{"compound": "N2 O1 Zr2(001) surface", "space_group": "#12", "method": "r2SCAN", "specific surface energy [J/m²]": 1.48}
{"compound": "MgCoGa intermetallic", "space_group": "#91", "system": "(001) surface", "method": "r2SCAN", "specific surface energy [J/m²]": 1.35}
{"compound": "BaCuSn2", "space_group": "Cmcm", "system": "(100) surface", "method": "r2SCAN", "specific surface energy [J/m²]": 0.69}
{"compound": "rubidium sulfide (Rb₂S₂)", "space_group": "#189", "system": "(101̄2) surface", "method": "r2SCAN", "specific surface energy [J/m²]": 0.27}
{"compound": "rubidium potassium sulfide (RbKS)", "space_group": "#62", "system": "(100) surface", "method": "r2SCAN", "specific surface energy [J/m²]": 0.27}
{"compound": "D024 TiPd₃(202̄1) surface", "method": "r2SCAN", "specific surface energy [J/m²]": 1.99}
{"compound": "Ba3Nb2O2(PO4)4", "space_group": "P-1", "system": "(010) surface", "method": "r²SCAN+rVV10", "remark": "perhaps lowered by a distortion", "specific surface energy [J/m²]": 0.70}
{"compound": "Ba1 Nb1 O6 Sr1 Y1(100) surface", "space_group": "#216", "method": "r2SCAN", "specific surface energy [J/m²]": 1.07}
{"compound": "B6 Ba2 Ca1 O12(101̄1) surface", "space_group": "#148", "method": "r²SCAN+rVV10", "specific surface energy [J/m²]": 0.68}
{"compound": "TiNb3N4", "space_group": "Pm-3m", "system": "(100) surface", "method": "r2SCAN", "specific surface energy [J/m²]": 1.24}
{"compound": "As1 Nd1 O1 Zn1(103) surface", "space_group": "#129", "method": "r2SCAN", "remark": "may be polar", "specific surface energy [J/m²]": 0.94}
{"compound": "LaNiGe3", "space_group": "Cmmm", "system": "(311) surface, no spin", "method": "r2SCAN", "specific surface energy [J/m²]": 0.96}
{"compound": "zirconium mercury oxide (Zr₃HgO)", "space_group": "#63", "system": "(131) surface", "method": "r2SCAN", "specific surface energy [J/m²]": 1.67}
{"compound": "PtS-type PtO(211) surface", "method": "r²SCAN+rVV10", "specific surface energy [J/m²]": 1.47}
{"compound": "V₅Co intermetallic", "space_group": "#65", "system": "(031) surface", "method": "r2SCAN", "specific surface energy [J/m²]": 2.80}
{"compound": "manganese zinc antimonide (MnZnSb)", "space_group": "#11", "system": "(111) surface", "method": "r2SCAN", "specific surface energy [J/m²]": 0.79}
{"compound": "beryllium iron telluride (BeFeTe₂)", "space_group": "#115", "system": "(101) surface", "method": "r²SCAN+rVV10", "remark": "may be polar", "specific surface energy [J/m²]": 0.58}
{"compound": "erbium platinum silicide (ErPtSi)", "space_group": "#62", "system": "(101) surface", "method": "r2SCAN", "specific surface energy [J/m²]": 1.35}
{"compound": "Mg3 S1 Te2(112̄0) surface", "space_group": "#156", "method": "r²SCAN+rVV10", "specific surface energy [J/m²]": 0.43}
{"compound": "TaNiB2", "space_group": "Pnma", "system": "(001) surface, no spin", "method": "r2SCAN", "specific surface energy [J/m²]": 2.95}
{"compound": "nickel zinc silicide (Ni₂ZnSi₂)", "space_group": "#164", "system": "(022̄1) surface, no spin", "method": "r2SCAN", "specific surface energy [J/m²]": 1.51}
{"compound": "barium molybdenum oxide (Ba₃Mo₂O₈)", "space_group": "#15", "system": "(310) surface", "method": "r2SCAN", "specific surface energy [J/m²]": 0.56}
{"compound": "Mn2 O4 Si1(100) surface", "space_group": "#62", "method": "r²SCAN+U", "specific surface energy [J/m²]": 0.84}
{"compound": "strontium lanthanum telluride (SrLa₂Te₄)", "space_group": "#122", "system": "(213) surface", "method": "r2SCAN", "specific surface energy [J/m²]": 0.53}